Simulation summary

HSE06 gives interstitial O near the interface of SiO₂ on Si₀.₇₅Ge₀.₂₅(001) strained to Si (in a-SiO₂, 3.7 Å from interface 2, nearest neighbours 1 O + 1 Si (q = 0) and 2 Si (q = -2)) (remark: one site in one model; shallow levels aren't counted; the defect moves or rebonds away from this site; its depth differs with its charge) a stable charge with the Fermi level at the VBM of Si0.75Ge0.25 of -1 e and a stable charge with the Fermi level at the CBM of Si0.75Ge0.25 of -2 e.